Crystal & Symmetry & System & Functional & Remark & p-orbital spin population in the atom's PAW sphere [electrons] \\
\hline
monoclinic HfO2 & No. 14 & complex of N substituting for O and Ca substituting for Hf, charge +1, spin 1, on the O site with 3 Hf at a mean 2.08 Å, about C1 symmetry, nucleus: O with 1 N at 1.26 Å, 2 Hf at 2.30 to 2.36 Å and 1 Ca at 2.43 Å, 1.26 Å from the atom with the most spin & HSE & - & 0.348 \\
monoclinic ZrO2 & P21/c & Al on Zr's site next to N on O's site, charge -1, spin 1/2, on the O site with 3 Zr at a mean 2.09 Å, about C1 symmetry, nucleus: O with 3 Zr at 2.05 to 2.16 Å, 2.82 Å from the atom with the most spin & HSE & this charge is never the stable one & 0.024 \\